Simulation summary

compound	symmetry	case	functional	remark	result
anatase-type TiO$_{2}$ with 2 substitutional N and 1 vacancy, all on the O sublattice, per 16-formula-unit cell	-	relaxed to zero stress, lowest-energy configuration sampled	PBEsol	the same calculation in r2SCAN+rVV10 missed its lab check; these methods wrongly put other TiO2 phases below rutile	total energy referenced to the rutile polymorph -83.6 meV per formula unit
θ-CuGa2	P4/mmm	r2SCAN structure	r2SCAN + Boltzmann transport with a constant mean free path	this method missed its lab check; a component's sign depends on the scattering that is assumed; the bands' parts of the mean Hall coefficient nearly cancel, so unequal scattering could change even its sign	ordinary Hall coefficient R$_{0}$ at 295 K in a weak field parallel to a (negative for electron-like carriers) -0.479 ×10⁻¹⁰ m³/C; ordinary part of the weak-field Hall coefficient at 295 K for H//c (R$_{H}$ < 0 if electron-like) 0.607 ×10⁻¹⁰ m³/C; direction-averaged ordinary low-field Hall coefficient R$_{H}$ at 295 K (negative for electrons) -0.117 ×10⁻¹⁰ m³/C
Ru	Fm$\bar{3}$m	interstitial nitrogen at an intrinsic stacking fault on the (111) plane, ΔE = E(site) − E(most stable bulk site)	PBEsol on rescaled r2SCAN geometries (VASP)	not checked against measurements	E$_{seg}$ (2.3 Å from the fault midplane, coordinated by 6 Ru) 1.029 eV; E$_{seg}$ (4.3 Å from the fault midplane, coordinated by 6 Ru) 0.101 eV
AlN(10-10), with one OH on each top Al and one H on each top N	-	O atom (in ClMoO2; bonded to Mo; one of 2 alike) of the adsorbed product of the step O-H* + MoO2Cl2 → O-MoO2Cl* + HCl, coverage 1.08 per nm²	r2SCAN+rVV10	the surface is metastable, as it has a lower form; the product may have lower forms	bond distance R(O–Mo) 1.69 Å; height h above the top non-H atom of the adsorbate-free slab 2.5 Å
amorphous Ga2O3	-	O atom (neighbours Ga at 1.83 Å (which has 4 O), Ga at 1.92 Å (3 O), Ga at 1.94 Å (4 O); 2.78 Å from the defect) at an O vacancy holding one H (charge 0; as H on metal; the missing O was bonded to 3 Ga; nearest metals Ga at 1.8 Å, Ga at 1.9 Å, Ga at 2.1 Å, Ga at 3.1 Å and Ga at 3.3 Å)	HSE06 on r2SCAN geometries	not checked against measurements; a learned potential made the glass; this form is never the stable one in HSE06	isotropic hyperfine interaction constant of the ¹⁷O nucleus -39.1 MHz; ¹⁷O HFC tensor principal value of least magnitude -32.0 MHz; ¹⁷O HFC tensor principal value of intermediate magnitude -32.2 MHz; largest-magnitude ¹⁷O A-tensor principal component -53.1 MHz
HF adsorbed on the clean Ag(111) surface	-	molecularly adsorbed at 0.87 per nm²	r2SCAN+rVV10	-	E$_{def}$,surf 0.00 eV; molecular deformation energy on adsorption 0.01 eV; adsorbate-surface interaction energy E$_{int}$ at the adsorbed geometry -0.22 eV; nonlocal dispersion component of E$_{ads}$ -0.08 eV; ΔZPE_ads 0.01 eV; highest harmonic wavenumber of the adsorbate 3775 cm⁻¹
gas-phase reaction TeMe(SiMe3) → TeMe + SiMe3	-	-	a collision-limit estimate on CCSD(T)//PBE0-D3(BJ)	not checked against measurements; spin-orbit coupling is treated only roughly	log10(k∞,max/s⁻¹) at 200 °C -12.6; log10(k∞,max/s⁻¹) at 300 °C -7.2; log10(k∞,max/s⁻¹) at 400 °C -3.5
gaseous RuCp	-	name: (cyclopentadienyl)ruthenium	r2SCAN-D4//ωB97X-D3(BJ)	not checked against measurements; a ground state's spin is unsure	adiabatic electron affinity (EA_a) 0.70 eV; first VDE of the corresponding monoanion 1.05 eV
amorphous In-Ga oxide (In:Ga = 1:2)	-	O atom (bonded to 1 In and 2 Ga; 2.29 Å from the defect) at an O vacancy (charge 0; the missing O was bonded to 1 In and 3 Ga; nearest metals In at 1.8 Å, Ga at 1.9 Å, Ga at 2.3 Å, Ga at 2.3 Å and Ga at 3.2 Å)	LAK on r2SCAN geometries	such values missed their lab check; a learned potential made the glass	¹⁷O C_Q -3.52 MHz
the reaction SiClOC(CH3)(CHC(CH3)(O))* → SiOC(CH3)(CHC(CH3)(O))* + Cl* on Ni/Si-terminated NiSi(111)	-	-	harmonic transition-state theory on r2SCAN+rVV10//rev-vdW-DF2	the same calculation in rev-vdW-DF2 missed its lab check on barriers	200 °C forward rate constant, log10(k/s⁻¹) 5.1; 300 °C forward rate constant, log10(k/s⁻¹) 6.4; 400 °C forward rate constant, log10(k/s⁻¹) 7.4
substitutional Au on the Ta site in amorphous Ru$_{50}$Ta$_{50}$	-	averaged over sites	r2SCAN	a learned potential made the glass	q$_{Bader}$(Au) -0.88 e; Bader volume of Au 19.4 Å³; local magnetic moment of Au 0.0 μB; nearest-neighbor distance of Au 2.68 Å
a free-standing (100) film of 8 cation layers cut from tetragonal (P42/nmc) HfO2	-	indexed on a 3.6 × 3.6 × 5.2 Å cell, with 1 HCl taken up on each face per 37 Å² cell	one-shot HSE06 on r2SCAN+rVV10 orbitals and geometries	this method missed its lab check; sensitive to the arrangement of H; the k-mesh can miss a band edge	ionisation energy from the bulk band edge (mean of both faces) 8.86 eV
clean Rh(111)	-	N atom (bonded to 3 Rh of the surface) of adsorbed atomic N, adsorbate coverage of 1.01 per nm²	RPBE ΔSCF on r2SCAN+rVV10 geometries	-	BE(N 1s) relative to the Fermi edge with single-line experimental calibration 397.45 eV
a-SiO$_{2}$ with an OH site density of 4.1 sites/nm²	-	pentakis(dimethylamido)tantalum adsorbed on a full inhibitor layer of acetic acid (bound by AcOH + OH* → C2H3O2* + H2O; 3.4 per nm²), less one molecule per cell,, A = 1.45 nm² per cell	optB88-vdW//r2SCAN+rVV10	not checked against measurements; one patch of a glass that a learned potential made; the slab has a lower form	molecular E$_{ads}$, negative for exothermic adsorption -1.13 eV
amorphous InGaZnO4	-	Ga atom (bonded to 4 O; 3.38 Å from the defect) at an O vacancy holding one H (charge +1; as H on metal; the missing O was bonded to 2 Ga and 1 Zn; nearest metals Zn at 2.2 Å, Ga at 2.2 Å, Ga at 2.4 Å, Zn at 2.8 Å and Ga at 3.2 Å)	r2SCAN	such values missed their lab check; a learned potential made the glass	C_Q(⁷¹Ga) -15.5 MHz; EFG asymmetry parameter η 0.73
a shorted capacitor of tetragonal (P4mm) PbTiO3 (001) between RuO2-ended SrRuO3(001) electrodes	-	17 cation planes thick, ending in PbO, cubic perovskite SrRuO3 strained to fit the film, abrupt single-domain model, with Sr in place of all the outermost cations at its top interface, polarized away from the top interface	PBEsol on r2SCAN+rVV10 geometries	the same calculation in HSE06 missed its lab check; sensitive to spin; a band edge is near the Fermi level in r2SCAN+rVV10, so carriers may spill into the film	electron injection barrier at the electrode from which the polarization points away 1.30 eV; electron barrier height for polarization directed toward the interface -0.01 eV; depth of the valence-band maximum below the electrode Fermi level (P away from the interface) 0.30 eV; hole Schottky barrier height with polarization pointing toward the interface 1.61 eV
CF$_{2}$ adsorbed on the clean Ti(0001) surface	-	coverage 0.84 per nm², reacted: split into C (on Ti) and 2 × F (on Ti), 2 C-F bonds opened	rev-vdW-DF2	the same calculation in r2SCAN+rVV10 missed its lab check; the program warned about an electronic state; other products may be lower	reactive chemisorption energy, gas-phase reference (negative = exothermic) -9.55 eV
(3 3 10)[1$\bar{1}$0] symmetric tilt grain boundary in C11b WSi$_{2}$	-	-	r2SCAN	not checked against measurements	γ$_{GB}$ 2.247 J/m2; areal excess volume 0.29 Å
amorphous TiO2 with 4.1 OH per nm²	-	reaction HfCp2Me2 → Hf(C5H5)2Me* + Me* (HfCp2Me2 = bis(cyclopentadienyl)dimethylhafnium), 1.46 nm² cell	r2SCAN+rVV10	not checked against measurements; one patch of a glass that a learned potential made	ΔE$_{rxn}$ (separated reactants → adsorbed products) -1.45 eV
two CsCl-type IrAl(110) electrodes joined by 7.9 O atoms per nm²	-	lower layer first, close-packed rows parallel	PBEsol	the same calculation in r2SCAN missed its lab check; an idealized interface; a lower structure may exist	interface-stack work of separation, weakest plane 2.88 J/m2
gaseous GeCpCl3⁻	-	doublet, anion of: trichloro(cyclopentadienyl)germane	ωB97X-D3(BJ)	-	minimum Ge–C distance between central atom and ligand 2.025 Å; longest Ge–C distance from the central atom to a ligand 3.734 Å; minimum Ge–Cl distance between central atom and ligand 2.236 Å; longest Ge–Cl distance from the central atom to a ligand 2.402 Å; θ$_{min}$(Cl–Ge–Cl) 102 degrees; θ$_{max}$(Cl–Ge–Cl) 149 degrees
the reaction SiCl2N(CH3)2* → N(CH3)2* + SiCl2* on Si-terminated NbSi2(10-12)	-	-	RPBE//rev-vdW-DF2	not checked against measurements	ΔE$_{r}$ (each adsorbed species calculated separately) 0.13 eV
Mo(110), with half a layer of O in threefold hollows (2×1)	-	surface Mo atom (bonded to O and 10 Mo, and to O and C of the adsorbate; 1.1 Å below the adsorbate-free surface's top heavy atom) beside reacted tricarbonyl(1,3-cyclohexadiene)ruthenium (split into C8H8O2Ru (on Mo and O) and CO (on Mo)), coverage 0.89 per nm²	r2SCAN+rVV10	other products may be lower	bond distance R(Mo–O) 2.06 Å; shortest Mo–Mo bond length 2.62 Å; maximum Mo–Mo bond length 3.20 Å; Mo–O(ads) bond length 2.36 Å; Mo–C(ads) bond length 2.52 Å
bare Co(0001) versus amorphous SiO2 with 4.1 OH per nm²	-	initial uptake of HfCl4 with no inhibitor, precursor at 10 Pa	transition-state theory on optB88-vdW//r2SCAN+rVV10 (no better than guessing on published processes)	r2SCAN+rVV10 missed its lab check on sticking probabilities; first steps on ideal surfaces, not a film's selectivity; one patch of a glass that a learned potential made; the limits are for a further step that takes 1 s or no time; the slab has a lower form; this approach missed its lab check on selectivity; uptake on Co(0001) may be too high	minimum log10 ratio of the uptake rate on Co(0001) to that on SiO$_{2}$ at 350 °C -2.0; upper end of the range of log10(rate on Co(0001) / rate on SiO$_{2}$) for uptake at 350 °C 0.1
amorphous Al2O3 with 7.2 OH per nm²	-	N atom (bonded to 2 C and Si, and to Al of the surface) of intact adsorbed SiH3(NEt2), coverage 0.90 per nm²	r2SCAN ΔSCF on r2SCAN+rVV10 geometries	not checked against measurements; one small patch, and a learned potential made the glass; the surface is metastable, as it has a lower form	core-level N 1s binding-energy shift (relative to N bonded to 2 C and Si in gaseous SiH3(NEt2)) 0.84 eV; initial-state part of the N 1s shift (relative to N bonded to 2 C and Si in gaseous SiH3(NEt2)) 1.92 eV; final-state (screening) part of the N 1s shift (relative to N bonded to 2 C and Si in gaseous SiH3(NEt2)) -1.08 eV
zinc-blende GaSb	F-43m	Sn on Ga's site, charge +1	r2SCAN	-	on-site IFC of Sn (isotropic) 9.2 eV/Å²
Si(111), with one H on each top Si atom	-	etch step (*Si)SiBr3 + Br(g) → *Si• + SiBr4(g) (Br• breaking the last Si-Si back bond), 1.15 nm² cell	HSE06-D3(BJ)//r2SCAN+rVV10 with a CCSD(T) cluster correction	not checked against measurements; its electronic state is in doubt; without the halogen atom's spin-orbit coupling	reaction energy from the separated reactants to the adsorbed products, before desorption -1.09 eV
gas-phase reaction CH3CH(CH3)NCHCHNC(CH2)CH3 → CH3C(CH2)NCHCHNC(CH3)CH3 + H	-	-	a collision-limit estimate on CCSD(T)//PBE0-D3(BJ) with Lindemann falloff	not checked against measurements	log₁₀ k$_{ub}$ (s⁻¹), upper bound at T = 300 °C and p(N$_{2}$) = 100 Pa -13.4
cubic Y2O3	Ia-3	interstitial As	DD-RSH-CAM	a lower state may be missing; the host's gap may be too wide; this method missed its lab check	(3+/+) thermodynamic transition level above the valence band edge 4.12 eV; (3+/+) thermodynamic transition level below the conduction band edge 2.96 eV; (+/-) thermodynamic transition level above the valence band edge 4.42 eV; (+/-) thermodynamic transition level below the conduction band edge 2.66 eV; (-/3-) thermodynamic transition level above the valence band edge 5.09 eV; (-/3-) thermodynamic transition level below the conduction band edge 1.99 eV
a-InGaO (In:Ga = 3:1)	-	O atom (bonded to 3 In; to 4 In without the defect; 2.53 Å from the defect) at an O vacancy holding one H (charge -1; as H on metal; the missing O was bonded to 3 In and 1 Ga; nearest metals Ga at 1.6 Å, In at 2.3 Å, In at 2.6 Å, In at 3.0 Å and In at 3.6 Å)	r2SCAN	such values missed their lab check; a learned potential made the glass; it may ionize in a larger cell; metals trap two of the electrons, and in HSE06 such forms are almost never as stable as charge +1	¹⁷O C_Q 4.05 MHz; EFG asymmetry parameter η 0.58
dipolar dissociation (DD) channel e⁻ + NbFCl$_{2}$ → F⁻ + [NbCl$_{2}$]⁺ + e⁻ (gas phase)	-	-	PBE0-D3(BJ)//ωB97X-D3(BJ)	not checked against measurements	thermochemical threshold at 0 K 10.55 eV
one platinum atom incorporated on the ruthenium sublattice of RuAl at 1.3 Å below the aluminum-terminated (100) face	-	-	rev-vdW-DF2	this method missed its lab check on pure metals	substitution energy of Pt for Ru relative to bulk Pt and bulk Ru -0.92 eV; energy of segregation from the corresponding site 4.3 Å deep to this site (negative if favorable) 0.46 eV